Calculated properties

formula & space group & system & method & remark & result \\
\hline
Zn$_{6}$NbHf & No. 123 & - & LDA (VWN) & - & near-Fermi-level density of states (DOS, window half-width ≈ 0.2 eV) 0.496 states/eV per atom \\
Zr3S5Te & P3m1 & +3% uniaxial strain along [11-20] & LDA+SOC & - & near-Fermi-level density of states (DOS, window half-width ≈ 0.2 eV) 0.203 states/eV per atom \\
Mg$_{4}$LaCa & No. 71 & - & HSE & - & near-Fermi-level density of states (DOS, window half-width ≈ 0.2 eV) 0.839 states/eV per atom \\
ordered VTa$_{0.5}$Nb$_{0.5}$N$_{2}$ & No. 156 & - & v2-sregTM & - & near-Fermi-level density of states (DOS, window half-width ≈ 0.2 eV) 0.583 states/eV per atom \\
HfZrS3Te & P3m1 & +0.75% biaxial strain in the (0001) plane & OFR2 & - & near-Fermi-level density of states (DOS, window half-width ≈ 0.2 eV) 0.203 states/eV per atom \\
Fe$_{3}$SnGe$_{2}$ & No. 191 & uniaxially strained by -1.5% along [11$\bar{2}$0], zero transverse strain & rev-vdW-DF2 & - & near-Fermi-level density of states (DOS, window half-width ≈ 0.2 eV) 1.071 states/eV per atom; electron spin polarization in an energy window around E$_{F}$ -48.67 %; maximum local spin moment 1.411 Bohr magnetons \\
La4GaPS2 & P2/m & on the lattice of Y4GaPS2 & r2SCAN+SOC & - & near-Fermi-level density of states (DOS, window half-width ≈ 0.2 eV) 0.339 states/eV per atom \\
Hf2Zr2CN3 & P4mm & - & GGA-PBEsol & - & near-Fermi-level density of states (DOS, window half-width ≈ 0.2 eV) 0.291 states/eV per atom; arithmetic mean of the Voigt and Reuss shear moduli 174.5 GPa; polycrystalline Young's modulus (Hill) 429.7 GPa; single-crystal elastic constant C11 486.9 GPa; single-crystal elastic constant C12 202.6 GPa; single-crystal elastic constant C13 109.0 GPa \\
Co2AgAl & P3m1 & - & r2SCAN+rVV10 & - & near-Fermi-level density of states (DOS, window half-width ≈ 0.2 eV) 0.432 states/eV per atom; average Fermi velocity 4.293 10⁵ m/s; electron spin polarization in an energy window around E$_{F}$ -34.98 %; maximum local spin moment 2.084 Bohr magnetons \\
InCuPt$_{2}$ & No. 225 & - & HSE & - & near-Fermi-level density of states (DOS, window half-width ≈ 0.2 eV) 0.368 states/eV per atom; average Fermi velocity 8.805 10⁵ m/s \\
LaPdGa2Si & I4mm & - & GGA-PBEsol & - & near-Fermi-level density of states (DOS, window half-width ≈ 0.2 eV) 0.328 states/eV per atom; arithmetic mean of the Voigt and Reuss shear moduli 46.51 GPa; polycrystalline Young's modulus (Hill) 120.6 GPa; single-crystal elastic constant C11 143.4 GPa; single-crystal elastic constant C12 71.48 GPa; single-crystal elastic constant C13 77.92 GPa \\
Cu$_{3}$Li & No. 221 & +1.2% shear, axes [110] and [001] & WC & - & near-Fermi-level density of states (DOS, window half-width ≈ 0.2 eV) 0.347 states/eV per atom \\
TiS & No. 187 & +0.75% shear, axes [1$\bar{1}$00] and [0001] & DFT-LDA & - & near-Fermi-level density of states (DOS, window half-width ≈ 0.2 eV) 0.196 states/eV per atom; average Fermi velocity 2.245 10⁵ m/s; ΔE vs. the undeformed cell 0.418 meV atom⁻¹; shear component of the stress tensor 1.278 GPa \\
PdZn$_{4}$La & No. 216 & - & DFT-LDA & - & near-Fermi-level density of states (DOS, window half-width ≈ 0.2 eV) 0.584 states/eV per atom \\
Ru$_{2}$BaBGe$_{2}$ & No. 123 & - & SOGGA & - & near-Fermi-level density of states (DOS, window half-width ≈ 0.2 eV) 0.392 states/eV per atom \\
TiW$_{4}$Ta$_{3}$ & No. 25 & - & HSEsol & - & near-Fermi-level density of states (DOS, window half-width ≈ 0.2 eV) 0.707 states/eV per atom \\
LaPdGe & I41md & - & HSE12s & - & near-Fermi-level density of states (DOS, window half-width ≈ 0.2 eV) 0.488 states/eV per atom \\
CuNiY & No. 187 & - & HISS & - & near-Fermi-level density of states (DOS, window half-width ≈ 0.2 eV) 0.470 states/eV per atom; average Fermi velocity 5.600 10⁵ m/s \\
Mg2La2Ag3AuIn2 & C2 & on the lattice of Mg2La2Ag3AuAl2 & HSE & - & near-Fermi-level density of states (DOS, window half-width ≈ 0.2 eV) 0.585 states/eV per atom \\
AuCuY$_{2}$ & No. 225 & - & WC & - & near-Fermi-level density of states (DOS, window half-width ≈ 0.2 eV) 0.559 states/eV per atom; average Fermi velocity 4.393 10⁵ m/s \\
Mo3S2Se4 & P-3m1 & - & HSE12s & - & near-Fermi-level density of states (DOS, window half-width ≈ 0.2 eV) 0.339 states/eV per atom \\
ordered Zr$_{0.25}$Ti$_{0.75}$C & No. 47 & - & r²SCAN & - & near-Fermi-level density of states (DOS, window half-width ≈ 0.2 eV) 0.130 states/eV per atom \\
WFr$_{2}$OCl$_{5}$ & No. 107 & under biaxial strain of +2% in the (001) plane & r²SCAN & doubtful: the average over energy may be far from the value at the Fermi level itself, and can even change the other way & near-Fermi-level density of states (DOS, window half-width ≈ 0.2 eV) 0.543 states/eV per atom \\
CoNiSi2 & Pmn21 & - & HSE & - & near-Fermi-level density of states (DOS, window half-width ≈ 0.2 eV) 0.160 states/eV per atom \\
AlGa$_{2}$NAs$_{2}$ & No. 156 & - & HSE & - & near-Fermi-level density of states (DOS, window half-width ≈ 0.2 eV) 0.055 states/eV per atom; arithmetic mean of the Voigt and Reuss shear moduli 35.84 GPa; polycrystalline Young's modulus (Hill) 94.67 GPa; single-crystal elastic constant C11 123.9 GPa; single-crystal elastic constant C12 75.69 GPa; single-crystal elastic constant C13 49.48 GPa \\
Al$_{2}$GaZr & No. 139 & under 10 GPa & HSE & - & near-Fermi-level density of states (DOS, window half-width ≈ 0.2 eV) 0.246 states/eV per atom; average Fermi velocity 8.159 10⁵ m/s \\
Zr2As & I4/mmm & +2% uniaxial strain along [001] & mTASK & - & near-Fermi-level density of states (DOS, window half-width ≈ 0.2 eV) 0.490 states/eV per atom \\
SnAl$_{4}$Pt & No. 123 & keeping the PtAl$_{4}$Ge lattice & optB88-vdW & - & near-Fermi-level density of states (DOS, window half-width ≈ 0.2 eV) 0.236 states/eV per atom \\
W$_{2}$VMo & No. 216 & - & WC & - & near-Fermi-level density of states (DOS, window half-width ≈ 0.2 eV) 0.457 states/eV per atom; average Fermi velocity 7.063 10⁵ m/s \\
cubic perovskite NbBaO$_{3}$ & No. 221 & under 10 GPa & HSE & - & near-Fermi-level density of states (DOS, window half-width ≈ 0.2 eV) 0.165 states/eV per atom \\
BaRh2Cu & R-3m & - & GGA-PBEsol & - & near-Fermi-level density of states (DOS, window half-width ≈ 0.2 eV) 1.039 states/eV per atom; average Fermi velocity 1.742 10⁵ m/s; arithmetic mean of the Voigt and Reuss shear moduli 33.23 GPa; polycrystalline Young's modulus (Hill) 87.95 GPa; single-crystal elastic constant C11 218.4 GPa; single-crystal elastic constant C12 79.59 GPa \\
CdLaPt2Al2 & P-3m1 & - & r2SCAN+SOC & - & near-Fermi-level density of states (DOS, window half-width ≈ 0.2 eV) 0.430 states/eV per atom \\